DFT results

[DD-PBE0 on HSE06 geometries] Si (silicon), Ta interstitial, charge +2, spin 3/2, about Td symmetry, nucleus: Si with 4 Si at 2.35 to 2.36 Å, 6.1 Å from the atom with the most spin, mean of 24 alike (remark: sensitive to the k-mesh): atomic spin population (Voronoi partitioning) = 0.009 electrons
[r²SCAN on HSE06 geometries] 4H-SiC (P63mc), N on C's site next to interstitial F, 4H polytype, charge +1, spin 1/2, on the quasi-cubic site of C, about Cs symmetry, nucleus: Si with 4 C at 1.87 to 1.91 Å, 2.44 Å from the atom with the most spin (remark: this charge is never the stable one): atomic spin population (Voronoi partitioning) = -0.001 electrons